{"compound": "P42/mnm MgF2(100) on Fm-3m ZrN(100)", "method": "r2SCAN+rVV10", "remark": "an idealized interface; this method failed its lab check", "inverse areal capacitance of the interface with ions free to relax [m²/F]": -3.6, "interface contribution to EOT (relaxed ions) [Å]": -1.2}
{"compound": "Si₂CN₄(100) on a TiAl(101) substrate", "method": "r2SCAN+rVV10", "remark": "an idealized interface; this method failed its lab check", "inverse areal capacitance of the interface with ions free to relax [m²/F]": -1.7, "interface contribution to EOT (relaxed ions) [Å]": -0.6}
{"compound": "t-ZrO₂(100) (distorted by relaxation) on an Au(110) substrate", "method": "r2SCAN+rVV10", "remark": "it rests on a soft mode; an idealized interface; this method failed its lab check", "inverse areal capacitance of the interface with ions free to relax [m²/F]": 3.2, "interface contribution to EOT (relaxed ions) [Å]": 1.1}
{"compound": "trigonal SiO₂(10-10) on a Rh(111) substrate", "method": "r2SCAN+rVV10", "remark": "an idealized interface; this method failed its lab check", "inverse areal capacitance of the interface with ions free to relax [m²/F]": -1.8, "interface contribution to EOT (relaxed ions) [Å]": -0.6}
{"compound": "TeO₂(101) on an Au(100) substrate", "method": "r2SCAN+rVV10", "remark": "an idealized interface; this method failed its lab check", "inverse areal capacitance of the interface with ions free to relax [m²/F]": -1.2, "interface contribution to EOT (relaxed ions) [Å]": -0.4}
{"compound": "trigonal La₂O₃(0001) on a single-layer MoTe₂ substrate", "method": "r2SCAN+rVV10", "remark": "an idealized interface; this method failed its lab check", "inverse areal capacitance of the interface with ions free to relax [m²/F]": 4.6, "interface contribution to EOT (relaxed ions) [Å]": 1.6}
{"compound": "epitaxial SrTiO3 on Si(001), with 4 added O atoms", "method": "r2SCAN+rVV10", "remark": "it rests on a soft mode; an idealized interface; not checked against measurements", "inverse areal capacitance of the interface with ions free to relax [m²/F]": 11.1, "interface contribution to EOT (relaxed ions) [Å]": 3.8}
{"compound": "PbZrO₃(001) (distorted by relaxation) on a RuAl(100) substrate", "method": "r2SCAN+rVV10", "remark": "it rests on a soft mode; an idealized interface; this method failed its lab check", "inverse areal capacitance of the interface with ions free to relax [m²/F]": -0.1, "interface contribution to EOT (relaxed ions) [Å]": 0.0}
{"compound": "SiO₂(101) (P4₁2₁2) on a hexagonal Co(0001) substrate", "method": "r2SCAN+rVV10", "remark": "an idealized interface; this method failed its lab check", "inverse areal capacitance of the interface with ions free to relax [m²/F]": -2.5, "interface contribution to EOT (relaxed ions) [Å]": -0.9}
{"compound": "Fd-3m MgAl2O4(100) on Fm-3m Pt(100)", "method": "r2SCAN+rVV10", "remark": "an idealized interface; this method failed its lab check", "inverse areal capacitance of the interface with ions free to relax [m²/F]": -0.7, "interface contribution to EOT (relaxed ions) [Å]": -0.2}
{"compound": "monoclinic HfZrO₄(001) on a cubic TaN(100) substrate", "method": "r2SCAN+rVV10", "remark": "carriers leaked into the film; an idealized interface; this method failed its lab check", "inverse areal capacitance of the interface with ions free to relax [m²/F]": -0.3, "interface contribution to EOT (relaxed ions) [Å]": -0.1}
{"compound": "I41/amd HfSiO4(110) on Fm-3m TiN(100)", "method": "r2SCAN+rVV10", "remark": "an idealized interface; this method failed its lab check", "inverse areal capacitance of the interface with ions free to relax [m²/F]": 0.0, "interface contribution to EOT (relaxed ions) [Å]": 0.0}